| Crystal | Symmetry | System | Method | Remark | Result |
|---|---|---|---|---|---|
| wurtzite-type AlN with zinc substituted on 4.17% and germanium on 4.17% of the cation sites | - | stress-free, one quasi-random Al44Zn2Ge2N48 cell | r²SCAN+rVV10 | - | static permittivity perpendicular to c (at fixed strain) 7.94; static permittivity along c (at fixed strain) 9.31 |
| CH3CHCHC(CH3)O* → CH3CCHC(CH3)O* + H* on Mo(110) | - | - | rev-vdW-DF2 | not checked against measurements | reaction energy (each species adsorbed separately) -0.76 eV |
| amorphous HfO2 on monolayer MoS2 | - | Hf atom (bonded to 8 O at 2.06 to 2.30 Å; 5.6 Å into the amorphous HfO2 from the interface) in a stack | r²SCAN ΔSCF on HSE06+D3(BJ) geometries | atoms' shifts narrowly missed their lab check; one small model of the interface; the frozen core made Hf's shifts 21% too large in test molecules | core-level Hf 4f binding-energy shift (relative to the mean line inside the amorphous HfO2) 0.05 eV |
| amorphous Ga2O3 | - | O atom (bonded to 3 Ga; 3.18 Å from the defect) at interstitial H (charge -1; as H on metal; nearest metals Ga at 1.6 Å, Ga at 2.2 Å, Ga at 2.5 Å, Ga at 2.6 Å and Ga at 3.2 Å) | r2SCAN | such values missed their lab check; a learned potential made the glass; usually not the lowest form at this charge; includes a lasting rearrangement of the glass | quadrupole coupling C_Q of ¹⁷O 4.07 MHz; field-gradient asymmetry η 0.70 |
| anatase-type TiO2 with Te occupying 3 of the Ti sites in 8 formula units | - | one quasi-random cell, stress-free, space group P1, the ideal anatase cell's axes a ≤ b | r²SCAN+rVV10 | not checked against measurements; the anatase cell is partly reconstructed | lattice constant a 3.645 Å; lattice constant b 3.827 Å; lattice constant c 11.230 Å; volume per formula unit 38.41 Å³; largest deviation of a cell angle from 90° 10.7 degrees |
| a (110) superlattice of rutile TiO2 and SnO2 | - | 1 and 1 cation planes in turn, stress-free, space group Pm, the ideal rutile cell's axes a ≤ b | PBEsol | the same calculation in PBEsol on the r2SCAN+rVV10 structure missed its lab check | optical permittivity along a 5.15; optical permittivity along b 5.15; optical permittivity along c 6.23 |
| OsSi | Pm-3m | hop of a host Si atom into an adjacent Si vacancy, 2.94 Å jump with fractional vector 1, 0, 0 | r²SCAN + a wind-force scattering model | this method missed its lab check; the scattering model may not suit this case; the calculated sign isn't robust; its sign is often wrong in transition metals | electron-wind coefficient K, the wind's effective charge times the resistivity (negative if pushed along the electron flow) (current along the jump) -17 μΩ cm |
| amorphous In2O3 | - | O atom (bonded to 4 In; 2.89 Å from the defect) at an O vacancy (charge +2; the missing O was bonded to 3 In; nearest metals In at 2.1 Å, In at 2.5 Å, In at 3.3 Å, In at 3.4 Å and In at 3.5 Å) | LAK on r²SCAN geometries | such values missed their lab check; a learned potential made the glass; includes a lasting rearrangement of the glass | quadrupole coupling C_Q of ¹⁷O -3.79 MHz |